DFT results

C$_{4}$ErTi (Pmmm, No. 47) by GGA-PBEsol -> volume per atom 9 Å³ per atom
MgSe2 (I4/mmm) by LDA -> frequency of the lowest Γ-point optical mode (negative values denote imaginary frequencies) -107.4 cm^-1